With DD-r2SCANH, we obtain for a neutral Te vacancy defect in K3NbSeTe3 (R3m) (32-atom supercell) a net spin magnetization integrated over the cell of 2 μ_B and a max. atomic spin moment ms of 1.388 μ_B.
Calculations on the (11-20) surface of Ti2AgAl3 (P3m1) (8.7 Å film) with r2SCAN meta-GGA yield a specific surface energy of 1.42 J/m^2.
With DFT (PBEsol), we obtain for ordered Ta0.5Nb0.5Mo (P4/mmm) a N(E) within ~0.4 eV of EF of 0.666 states/eV per atom.
Calculations on In2Cu2BiSb (P-4m2) with BEEF-vdW yield a theoretical bandgap of 0.00 eV.
Calculations on Ti4In2C (001) (I41/amd) (slab thickness = 19.1 Å) with HSE06 hybrid DFT yield a theoretical bandgap of 0.00 eV.
With HSE06 hybrid DFT, we obtain for an Au-on-Si substitution (site 2 of 2) in alpha-SrSiO3 (C2/c) (substitution level 1/6) a ΔE_sub of 12.30 eV.
With MVS, we obtain for Fe7Pt6Pd (P4/mmm) a N(E) within ~0.4 eV of EF of 0.623 states/eV per atom, a spin polarization around the Fermi energy of -57.94 % and a max. atomic spin moment ms of 3.227 μ_B.
Calculations on HfZrTi2Pd2 (I4/mmm) with PET-OMat-S (machine-learned potential) yield an average volume per atom of 18.0 Å3/atom.
With r2SCAN meta-GGA, we obtain for Sc substituting for Nb (site 2 of 3) in Nb5Ir4Zn (P4/mmm) (1 in 20) a N(E) within ~0.4 eV of EF of 0.773 states/eV per atom.
Calculations on a Re-on-Co substitution in V3Co (Pm-3n) (substitution level 1/8) with HSE06 hybrid DFT yield a N(E) within ~0.4 eV of EF of 0.468 states/eV per atom.
With r2SCAN meta-GGA, we obtain for Nb2Mo3 (P4/mmm) a formation energy from the elements of -0.12 eV per atom.
With SCAN+rVV10, we obtain for a neutral B vacancy (site 2 of 4) in GaB2P3 (P3m1) (48-atom cell, from the pure elements) (remark: doubtful: it includes the strain energy of another functional's geometry) a formation enthalpy of 3.61 eV.